Computed values

Within optB86b-vdW, HfZr₄NbN₆ (No. 8) is found to have an electronic density of states near the Fermi level (within about 0.4 eV) of 0.354 states/eV per atom.
Within PBE, PtNi3Ge2Si2 (Pm) (-0.5% uniaxial strain along [010]) is found to have an electronic density of states near the Fermi level (within about 0.4 eV) of 0.305 states/eV per atom.
Within r²SCAN+SOC, BaMg₂ (No. 194) is found to have an electronic density of states near the Fermi level (within about 0.4 eV) of 0.747 states/eV per atom.
Within r2SCAN, WTa₃O₈ (No. 65) ((001) in-plane biaxial strain of +3%) is found to have an electronic density of states near the Fermi level (within about 0.4 eV) of 0.386 states/eV per atom.
NbWIr₂O₈ (No. 6) was studied in vdW-DF, where its electronic density of states near the Fermi level (within about 0.4 eV) equals 0.462 states/eV per atom.
Within BLYP, Sc₃HfRu₈ (No. 160) is found to have an electronic density of states near the Fermi level (within about 0.4 eV) of 1.045 states/eV per atom.
MoWAl₂N₄ (No. 156) (+1.5% axial strain in the [0001] direction) was studied in PBEsol, where its electronic density of states near the Fermi level (within about 0.4 eV) equals 0.574 states/eV per atom, its elastic strain energy equals 3.445 meV per atom and its uniaxial stress σ (positive in tension) equals 6.976 GPa.
Within revPBE, ScNb2VB4 (P1) is found to have an electronic density of states near the Fermi level (within about 0.4 eV) of 0.452 states/eV per atom.
VNbO4 (Pmma) was studied in PBEsol, where its electronic density of states near the Fermi level (within about 0.4 eV) equals 0.421 states/eV per atom, its degree of spin polarisation around EF equals 49.36 % and its maximum local spin moment equals 1.435 μB.
Within PBEsol, GaAl₇As₈ (No. 12) (-0.75% axial strain in the [100] direction) is found to have an electronic density of states near the Fermi level (within about 0.4 eV) of 0.240 states/eV per atom, an elastic strain energy of 0.428 meV per atom and a uniaxial stress σ (positive in tension) of -1.080 GPa.
spinel HgCr₂S₄ was studied in LDA, where its electronic density of states near the Fermi level (within about 0.4 eV) equals 0.270 states/eV per atom, its degree of spin polarisation around EF equals 82.39 % and its maximum local spin moment equals 2.653 μB. As measured, it has an ordered moment of 2.71 μB (for Cr, 4.2 K).
Within rev-vdW-DF2, HfTa₂NbO₈ (No. 44) is found to have an electronic density of states near the Fermi level (within about 0.4 eV) of 0.360 states/eV per atom.